a single W adatom at an A step (with a square microfacet) of Hf(0001) / DFT-PBEsol (remark: the same calculation in r2SCAN+rVV10 missed its lab check on metal adatoms; one such structure, met by chance) / adsorption energy vs. the gas-phase atom in the incorporated or restructured geometry: -7.644 eV
amino-functionalized (001) facet of monoclinic-phase HfO2, carrying 3.8 NH2 bridges and 3.8 OH bridges per nm², C atom (bonded to H, O and 2 C) of intact adsorbed iPrOH, adsorption density 0.95 nm⁻² / r2SCAN ΔSCF on r2SCAN+rVV10 geometries (remark: its lab check passed, but had no case like this; the surface is metastable, as it has a lower form) / C 1s core ionization energy (relative to the vacuum level of the surface with no adsorbate, calibrated using one experimental peak): 291.75 eV
α-quartz silica, Re substituting for Si (ReSi), charge 0, spin 1/2, about C2 symmetry, nucleus: Si with 4 O at 1.61 to 1.62 Å, 3.11 Å from the atom with the most spin, mean of 2 alike / DD-PBE0 on HSE06 geometries / spin density integrated over the atom's Voronoi cell: 0.005 electrons
an intermediate of the gas-phase silylation Pt(acac)2 + SiH2Cl2 → Pt(SiHCl2)(acac) + Hacac, singlet, whose only reacting bonds are the old Pt-O and the new Pt-Si; Hacac: acetylacetone (enol), acac: acetylacetonate / PW6B95-D3(BJ)//ωB97X-D3(BJ) (remark: not checked against measurements) / enthalpy at 298 K with respect to the infinitely separated reactants: -46.6 kJ mol⁻¹
IrCp(CO)2 adsorbed on Ir(211) precovered with 7.7 O per nm², slab area 1.82 × 10⁻¹⁴ cm² per cell / optB88-vdW//rev-vdW-DF2 (remark: the same calculation in rev-vdW-DF2 missed its lab check on clean surfaces; an adsorbed state may be short-lived; an adsorbate's ring lies on the surface, and has nearly left its metal; a pose with a barely broken bond is lower; it may split as it lands) / ΔE_ads relative to the clean surface (positive = weaker adsorption): 2.67 eV
reaction in which H2O2 keeps its own O–O bond while splitting the Ti–O bond of Ti(OSiH3)2(OH)–OSiH3 (a cluster model of titanium silicate) in water, extra explicit waters: 3, etchant: 1 M, path: new group binds to the metal first / ωB97M-V/C-PCM//B3LYP-D4 (remark: this method missed its lab check; includes the metal's uptake of water; the metal may hold too few waters; forms with a further bridge, which can be much lower, were left out) / free energy of the pre-reaction complex with respect to the isolated reactants at 25 °C: 15.2 kJ mol⁻¹ / Gibbs energy of activation Δ‡G for TS1 measured from the isolated reactants (formation of the Ti-O bond, 25 °C): 28.7 kJ mol⁻¹ / ΔG for forming the first intermediate, with the bond unbroken and a new non-water ligand on the metal, from the separate reactants at 25 °C: 27.9 kJ mol⁻¹ / ΔG‡ of TS2 (3 H transfers) measured from the separated reactants at 25 °C: 47.6 kJ mol⁻¹ / Gibbs free energy of the second intermediate (bond intact, new non-water ligand on the metal) relative to the separated reactants at 25 °C: 0.5 kJ mol⁻¹ / G(TS3, 2 H transfers) − ΣG(isolated reactants) at 25 °C: 20.8 kJ mol⁻¹
non-crystalline GeS2, reaction Ge-S + H2 → Ge-H + H-S of one molecule with one Ge-S bond, one bond chosen for product stability, 2.14 Å long, coordination 3 S at the attacked Ge and 2 Ge at the leaving S, angle at that S 104° / rev-vdW-DF2 on r2SCAN+rVV10 geometries (remark: not checked against measurements; a learned potential made the glass) / energy of the pre-reaction complex relative to the gas-phase molecule and the bare glass: -0.11 eV
monoclinic ZrO2 [P21/c], C on O's site next to Cl on O's site, charge -2, spin 1/2, on the O site with 4 Zr at a mean 2.21 Å and the O site with 3 Zr at a mean 2.09 Å, about C1 symmetry, nucleus: Zr with 7 O at 2.06 to 2.28 Å, 3.11 Å from the atom with the most spin / DFT-HSE06 (remark: hardly checked against measurements for such a metal; much of the isotropic part may be the PAW potential's error; the isotropic part is numerically unsure by about 3 MHz; the orbital term is left out, and may be large; the isotropic part lacks core polarization) / isotropic component of the ⁹¹Zr hyperfine tensor: 30.2 MHz
amorphous gallium zinc oxide with an atomic Ga:Zn ratio of 1:2, O atom (bonded to 1 Ga and 3 Zn; 3.59 Å from the defect) at interstitial H (charge +1; as a hydroxyl; nearest metals Zn at 2.5 Å, Ga at 2.5 Å, Zn at 2.6 Å, Zn at 2.9 Å and Zn at 3.1 Å) / DFT-r2SCAN (remark: not checked against measurements; a learned potential made the glass; without the cell's charged background, about 0.2 eV higher per unit of positive charge; with the core hole its sign may differ) / initial-state ΔBE(O 1s) vs. the O mean in the defect-free film: 0.24 eV / initial-state O 1s core-level binding energy shift relative to the same atom in the defect-free structure: 0.07 eV
ditungsten carbide [P-31m, #162], oxygen trapped by the tungsten vacancy, O coordinated by 3 W and 1 C, vacancy formation energy included, O referenced to O2 gas and removed W to elemental W / PBEsol on rescaled r2SCAN geometries (remark: not checked against measurements) / dissolution energy neglecting zero-point vibrations: 0.10 eV / heat of solution with the ZPE correction calculated in r2SCAN: 0.14 eV
(OH + H)/Ge(100)-(2×1) with one pair on every dimer and all pairs oriented alike along the row, loss peak (mostly the O-H stretch of OH bonded to Ge) in the infrared difference spectrum (after less before, reacting groups only, field normal to the surface, 20 cm-1 line width) of the step O-H* + MoO2Cl2 → O-MoO2Cl* + HCl, computational cell 1.3 nm² in area / r2SCAN+rVV10 (remark: not checked against measurements; the product may have lower forms) / IR intensity loss per cell (equivalent single line of the same peak height): 16 km/mol
α-quartz GeO2 [P3121], F on O's site, net spin 0 μB at charge +1 and 1 μB at charge 0 / HISS (remark: one charge is never the lowest (negative U); from an extrapolated curve; such values missed their lab check) / Franck–Condon relaxation energy in charge state 0 after a vertical transition from charge state +1: 2.18 eV
amorphous In-Ga-Zn oxide (In:Ga:Zn = 10:1:1), 12 non-hydroxyl O atoms (those within 4 Å of the defect) at interstitial H (charge +1; as a hydroxyl; nearest metals In at 2.5 Å, In at 2.6 Å, In at 2.6 Å, In at 2.7 Å and In at 3.2 Å) / DFT-r2SCAN (remark: not checked against measurements; a learned potential made the glass; without the cell's charged background, about 0.2 eV higher per unit of positive charge) / mean O 1s binding energy shift in the initial-state approximation, relative to the same atoms without the defect: 0.15 eV
substitutional F at the O site in a-InGaZnO with In:Ga:Zn = 1:1:4, O site, d(O–Zn) = 1.91, 1.95, 1.96 Å and d(O–In) = 2.18 Å in the defect-free cell / HISS (remark: a learned potential made the glass; not checked against measurements; one site in one model) / Fermi level, counted upwards from the conduction band minimum, at which the ion takes two electrons and parts into a neutral O vacancy and a distant ion (charge +1): 0.43 eV
bare MgO(100), one impact of a neutral 5 eV H atom, incident along the normal, on a line that passes 1.09 Å from O at the top and 1.11 Å from Mg at the top, slab at 0 K, at the moment of the greatest force on the projectile / r2SCAN molecular dynamics (remark: the total energy wasn't well conserved; one trajectory, not a mean) / projectile kinetic energy: 1.45 eV
(CH3)2NNH2* → N(CH3)2* + NH2* on Mo(110) precovered with 10.7 O atoms/nm², slab area 1.12 × 10⁻¹⁴ cm² per cell / RPBE//rev-vdW-DF2 (remark: the layer has a lower arrangement that the search missed) / transition-state energy relative to that on the clean surface, both referenced to the gas phase: 0.55 eV
rutile magnesium fluoride, Br substituting for F (BrF), using elemental reference phases for the atomic chemical potentials / DFT-HSE06 (remark: not checked against measurements) / defect formation energy at the valence band maximum (q = 0): 5.55 eV
Zn at the coincidence interface of Cu(001) with TiN(001), one solute atom per 0.83 nm², matched at 13:9 surface cells, rotated by 33.7°, TiN strained by 1.5% and 1.5% / RPBE (remark: the same calculation in r2SCAN missed its lab check; an idealized interface, with no sites tried inside the TiN) / Rice-Wang ΔW_sep per solute, solute retained on the cleaved Cu surface (< 0 embrittling): -0.24 eV
Cl/Al(111) at a coverage of 7.3 atoms/nm², recoil ejection of Cl from the surface, 0.83 nm² slab at 0 K, outermost Cl launched along the outward normal, 1 bond to substrate Al / DFT-r2SCAN / Cl–Al bond length to the surface before the recoil: 2.08 Å / q_Bader of the kicked Cl (before the kick): -0.80 e / mean partial charge from Bader analysis on the aluminum attached to it before momentum transfer: 2.38 e
amorphous InGaZnO4 with 6.9 OH per nm², band of the bend of OH bonded to Ga and In (mixed with the bend of OH bonded to two Zn; the 4th highest in wavenumber of 4 such; 2 modes per cell) at the reacting site before the step O-SiH2(NEt2)* + H2O → O-SiH2(OH)* + HNEt2 (earlier: SiH2(NEt2)2 binds at O-H and loses NEt2 as HNEt2), 1.2 nm² cell / DFT-PBEsol (remark: not checked against measurements; one small patch, and a learned potential made the glass; rough, from few k-points) / absolute IR intensity A per cell (E ∥ surface, both directions summed): 65 km/mol
Cu(cod) adsorbed on Al/Cu-terminated θ-CuAl2(101), cod: 1,5-cyclooctadiene / optB88-vdW//rev-vdW-DF2 (remark: the same calculation in rev-vdW-DF2 missed its lab check) / formation energy (reference species: Cu(s), CH4(g), H2(g)): 7.38 eV
amorphous SiO2 with one OH group to six Si (modelled as Si36O75H6), reaction Si-OH + CH3OH → Si-OCH3 + H2O of one molecule with one Si-OH bond, at one 1.61 Å bond picked for a low transition state, with the attacked Si bonded to 4 O, and the leaving O to 1 H and 1 Si at an angle of 121° to the bond / rev-vdW-DF2 on r2SCAN+rVV10 geometries (remark: not checked against measurements; the glass is a bond-switching model; includes a lasting rearrangement of the glass) / energy of the pre-reaction complex relative to the gas-phase molecule and the bare glass: -0.49 eV
HfF4(100) carrying one additional HfF4 formula unit, added Hf atom (originally bonded to 6 F) carrying 3 I (the surface has 3 F fewer), periodic surface cell, 1.52 nm² in area / r2SCAN+rVV10 / q_Bader(Hf): 2.44 e / total ligand charge by Bader partitioning: -1.46 e / displacement of the Hf atom toward the vacuum: 0.30 Å / minimum bond length of the Hf atom to the surface: 2.05 Å / remaining back-bond count of the Hf atom to the surface: 3
alpha-tin monoxide, O vacancy next to N substituting for O (VO–NO), charge -1, C1 but nearly C2 symmetry, atom: the defect's N, with 4 Sn as neighbours / DFT-r2SCAN / on-site force constant along the stiffest axis (all other atoms fixed): 14.1 eV/Å² / self-force constant along the middle principal axis with the rest of the lattice frozen: 11.7 eV/Å² / self-force constant along the softest principal axis with the rest of the lattice frozen: 10.2 eV/Å²
WOF4 + PH3 → WO(PH2)F3 + HF (gas-phase protonolysis) / PW6B95-D3(BJ)//ωB97X-D3(BJ) (remark: the same calculation in ωB97M-V missed its lab check on activation energies) / activation enthalpy at 298 K relative to the separated reactants on the singlet surface: 111.9 kJ mol⁻¹
HF2⁻-induced splitting of the Si–N bond of the water-solvated silicon nitride cluster Si(NH2)3-NH2, 6 additional explicit H₂O, etchant at 1 mol L⁻¹, associative reaction path / ωB97M-V/SMD//B3LYP-D4 (remark: this method missed its lab check; ωB97M-V's Si-N barriers are far below those from measured etch rates) / in vacuo electronic energy contribution to the free energy of activation at 25 °C: 39.9 kJ mol⁻¹ / implicit-solvent correction to the activation free energy at 25 °C: 1.7 kJ mol⁻¹ / vibrational zero-point term in the activation Gibbs energy at T = 25 °C: -13.9 kJ mol⁻¹ / thermal enthalpy contribution to the Gibbs free energy of activation at 25 °C: 3.7 kJ mol⁻¹ / entropic contribution (−TΔS‡) to the Gibbs free energy of activation at 25 °C: -8.7 kJ mol⁻¹
interstitial hydrogen near the SiO2/Ge(001) heterointerface, 1.0 Å inside a-SiO2 from interface 2, O coordination number 1 (q = +1) and 1 (q = -1) / DFT-r2SCAN (remark: one site in one model; one charge is only metastable; includes a wider rearrangement of the stack; the H stays a proton, with its electrons on the stack's own atoms; the same calculation in HSE06 missed its lab check) / 0/-1 trap level above the germanium valence band edge: 0.37 eV
amorphous indium gallium oxide with an atomic In:Ga ratio of 1:2, O atom (of those within 4 Å) whose 1s level changes most at an O vacancy (charge 0) / r2SCAN with half a core hole (remark: such values missed their lab check; a learned potential made the glass; some sites may ionize in a larger cell; some sites include a lasting rearrangement of the glass) / centre of gravity of the oxygen K-edge absorption spectrum over 528–548 eV, with 1 eV broadening and calibration to the measured peak of ZnO, averaged across the 4 sites with 3 Ga as bonded neighbours: 539.28 eV / normalized first moment of the O K-edge XAS (528 to 548 eV, 1 eV broadening, aligned to the measured ZnO peak), averaged across the 9 sites with bonds to 2 In and 1 Ga: 538.73 eV / normalized first moment of the O K-edge XAS (528 to 548 eV, 1 eV broadening, aligned to the measured ZnO peak), averaged across the 3 sites with bonds to 2 In and 2 Ga: 538.66 eV / normalized first moment of the O K-edge XAS (528 to 548 eV, 1 eV broadening, aligned to the measured ZnO peak), averaged across the 14 sites with bonds to 1 In and 2 Ga: 539.08 eV / chemical shift of the O K-edge NEXAFS onset from the same atom's defect-free value, mean across 33 sites: -0.32 eV / shift of the O K-edge absorption threshold with respect to the same atom in the absence of the defect, minimum across 33 sites: -0.91 eV
bare GaAs (110) substrate, F atom (bonded to C; 2.3 Å above the adsorbate-free surface's top heavy atom; one of 3 alike) of intact adsorbed hexafluoroacetylacetone (enol), adsorption density 0.74 nm⁻² / PBEsol ΔSCF on r2SCAN+rVV10 geometries (remark: not checked against measurements) / ΔE_B(F 1s) vs. F bonded to C in gas-phase Hhfac, mean of 3 alike atoms: -1.94 eV
Sr- and W-codoped o-ZrO2 (Pca2₁), Sr at 6.25% and W at 6.25% of the cation sublattice, zero stress, single Zr28Sr2W2O64 SQS, single domain, axis 1 ∥ long axis, axis 3 ∥ P (fluorite reference) / DFT (LDA) (remark: not checked against measurements; uncertain, as one strain is very soft) / piezo coefficient d33: -4.7 pm/V / piezo coefficient d31: -1.5 pm/V / piezo coefficient d32: -2.2 pm/V / piezo coefficient d15: -1.9 pm/V / piezo coefficient d24: 11.2 pm/V
corundum (Al2O3), substitutional bismuth on the aluminum site, charge +1, spin 1/2, about C3 symmetry, nucleus: Al with 6 O at 1.84 to 1.98 Å, 3.23 Å from the atom with the most spin, mean of 3 alike / DD-PBE0 on HSE06 geometries / ²⁷Al nuclear quadrupole coupling constant (NQCC): 3.24 MHz / spin density integrated over the atom's Voronoi cell: -0.001 electrons
(111) facet of CaF2, reaction Ca(HCOO)2* → Ca vacancy + Ca(HCOO)2(g) at a top Ca atom (originally bonded to 7 F), periodic surface cell, 1.52 nm² in area / r2SCAN+rVV10 (remark: not checked against measurements) / energy required for desorption of the etch product: 5.47 eV